Crystal; Symmetry; Case; Method; Remark; Result
tetragonal BaRhB; P4/nmm, No. 129; -; PET-OMat-S (machine-learned potential); -; mean atomic volume 25.3 A^3/atom
monoclinic La₂RhAl₄Ge₂; C2/m, No. 12; neutral Hᵢ, 36-atom cell, chemical potentials of the pure elements; DFT (r2SCAN); -; formation energy -0.67 eV
cubic MnAl; Pm3̄m, No. 221; Zn_Al, 1 out of 16; DFT-PBEsol; -; "mean density of states in a window of roughly ±0.4 eV centred on E_F 0.948 states/eV per atom; degree of spin polarisation around E_F -73.70 %; largest atomic spin magnetic moment 2.018 Bohr magnetons"
TaOI2; C2/m; sheet, 1 layer; HSE06+D3; -; "mean nearest-neighbour distance 2.376 Å; thickness d from the bottommost to the topmost atom 4.605 Å; cell parameter a 3.864 Å; b-axis length 7.433 Å"
Ta2WSe4Te2; P3m1; neutral Se vacancy (site 3 of 4), 36-atom cell; rVV10; doubtful: the cell isn't fully relaxed; mean density of states in a window of roughly ±0.4 eV centred on E_F 0.486 states/eV per atom
monoclinic Mo₂Sb₃; C2/m, No. 12; Bi_Sb (site 3 of 3), 1 out of 18; r2SCAN+rVV10; doubtful: the average over energy may be far from the value at the Fermi level itself, and can even change the other way; mean density of states in a window of roughly ±0.4 eV centred on E_F 0.450 states/eV per atom
orthorhombic VW₃Se₈; Pmm2, No. 25; neutral v_W (site 3 of 3), calculated in a cell of 24 atoms; SCAN+rVV10; -; "degree of spin polarisation around E_F -7.42 %; largest atomic spin magnetic moment 0.872 Bohr magnetons"
Ti3Ni; -; (001) film, about 8 Å thick, with Pt for the outermost Ni; DFT (r2SCAN); doubtful; WF 4.13 eV
Sc2InAl2N5; Imm2; neutral In-on-Sc antisite (site 2 of 2), 50-atom cell, from the pure elements; MACE-MPA-0 (machine-learned potential); -; formation energy 4.80 eV
tetragonal BaRhIrSn₂; P4/nmm, No. 129; neutral Ir_Rh, 30-atom cell, chemical potentials of the pure elements; DFT-PBEsol; -; formation energy 0.49 eV
monoclinic Ti₅FeN₆(010) surface; C2/m, No. 12; 8.9 Å thick film; DFT-PBEsol; not the ground state; "mean density of states in a window of roughly ±0.2 eV centred on E_F 0.491 states/eV per atom; degree of spin polarisation around E_F 4.55 %; largest atomic spin magnetic moment 2.474 Bohr magnetons"
tetragonal Y₅PtZn₄(110) surface; P4/mmm, No. 123; 7.5 Å thick film; DFT (r2SCAN); -; "mean nearest-neighbour distance 2.986 Å; film thickness t from the outermost nuclear positions 5.033 Å; minimum atomic pair distance r_min 2.832 Å"